According to rev-vdW-DF2, the reaction Al(CH3)3* → Al(CH3)2* + CH3* on Al-terminated γ-TiAl(110) precovered with 8.8 Cl per nm² (1.37 nm² cell) (remark: this method missed its lab check on clean surfaces' barriers; the surface itself rearranges; the layer rearranges into a lower form than its reference; an adsorbed state may be short-lived; the layer has a lower arrangement that the search missed; counts from the reactant's rearranged layer; the search may have missed a lower arrangement of the layer; may include a further rebuilding of the surface; the layer is metastable) has an activation barrier from the adsorbed reactant of 0.49 eV.

At the optB88-vdW//rev-vdW-DF2 level, the reaction Ru(C2H5)Cp(CO)* → Ru(C2H5)(CO)* + (Cp)* on Ru(10-11) (remark: the same calculation in rev-vdW-DF2 missed its lab check; a bond is so stretched that an adsorbate may be little more than its pieces; only an estimate, as no saddle converged) shows an activation barrier from the adsorbed reactant of 0.09 eV.

At the RPBE//rev-vdW-DF2 level, the surface reaction MoBr₄_ads → MoBr₃_ads + Br_ads on Mo(110) with 10.7 × 10¹⁴ cm⁻² of preadsorbed NH (1.12 nm² cell) (remark: an adsorbed state may be short-lived) shows an activation barrier from the adsorbed reactant of 0.02 eV.

At the optB88-vdW//rev-vdW-DF2 level, the reaction CH2NCCH* → CHCN* + CH2* on Al/Cu-terminated η2-CuAl(001) (axes b < c < a) (remark: the same calculation in rev-vdW-DF2 missed its lab check) shows an activation barrier from the adsorbed reactant of 1.23 eV and an energy of the transition state relative to the gas-phase reactant of -2.39 eV.

According to optB88-vdW//rev-vdW-DF2, the reaction Al(C2H5)2(dmap)* → Al(C2H5)2* + dmap* on Al-terminated Ni2Al3(10-11) (dmap: 1-dimethylamino-2-propoxide) (remark: the same calculation in rev-vdW-DF2 missed its lab check) has an activation barrier from the adsorbed reactant of 0.53 eV and an energy of the transition state relative to the gas-phase reactant of -1.54 eV.

At the r²SCAN+rVV10//rev-vdW-DF2 level, the reaction AlHI* → AlI* + H* on Al/Cu-terminated θ-CuAl2(101) (remark: the same calculation in rev-vdW-DF2 missed its lab check; the saddle has no imaginary mode on a rigid slab) shows an activation barrier from the adsorbed reactant of 0.26 eV.

According to optB88-vdW//rev-vdW-DF2, SiH₃Cl(a) → SiH₃(a) + Cl(a) on Si-terminated CoSi₂(111) predosed to a coverage of 5.4 Co atoms/nm² (1.12 nm² cell) (remark: the same calculation in rev-vdW-DF2 missed its lab check on clean surfaces' barriers; an adsorbed state may be short-lived; it may split as it lands; the barrier may be too low, as DFT didn't follow the whole path) has an activation barrier from the adsorbed reactant of 0.55 eV.

At the r²SCAN+rVV10//rev-vdW-DF2 level, the reaction Hf(CH3O)(MeCp)2(CH3)* → Hf(CH3O)(MeCp)2* + CH3* on Hf/N-terminated HfN(100) (remark: the same calculation in rev-vdW-DF2 missed its lab check; DFT didn't follow the whole path) shows an activation barrier from the adsorbed reactant of 0.76 eV and an energy of the transition state relative to the gas-phase reactant of -2.09 eV.

According to r²SCAN+rVV10//rev-vdW-DF2, the reaction cyclo[CCCCHCHCH]* → cyclo[CCCCCHCH]* + H* on Si/Ti-terminated Ti5Si3(0001) (remark: the same calculation in rev-vdW-DF2 missed its lab check; run without spin, with rev-vdW-DF2's change with spin added; the program warned about an electronic state) has an activation barrier from the adsorbed reactant of 2.49 eV.

According to rev-vdW-DF2, SiH₃Cl* → SiH₂Cl* + H* on Si-terminated tetragonal WSi₂(112) with 9.6 preadsorbed Si atoms/nm² (1.24 nm² cell) (remark: this method missed its lab check on clean surfaces' barriers; the surface itself rearranges) has an activation barrier from the adsorbed reactant of 0.41 eV, a reverse activation barrier from the separately adsorbed products of 1.20 eV and an energy of the transition state relative to the gas-phase reactant of -0.16 eV.

At the RPBE//rev-vdW-DF2 level, the reaction Rh(EtCp)(CO)2* → Rh(EtCp)(CO)* + CO* on Rh(111) precovered with 5.7 NH per nm² (1.57 nm² cell) shows an activation barrier from the adsorbed reactant of 0.20 eV, an energy of the transition state relative to the gas-phase reactant of 0.04 eV and an energy of the transition state less that on the clean surface, both relative to the gas of 1.29 eV.

According to optB88-vdW//rev-vdW-DF2, the reaction Al(CH3)2Cl* → Al(CH3)2* + Cl* on Al-terminated RuAl(100) precovered with 1.9 chd per nm² (1.61 nm² cell, chd: 1,3-cyclohexadiene) (remark: the same calculation in rev-vdW-DF2 missed its lab check on clean surfaces' barriers) has an activation barrier from the adsorbed reactant of 0.53 eV and an energy of the transition state relative to the gas-phase reactant of -1.34 eV.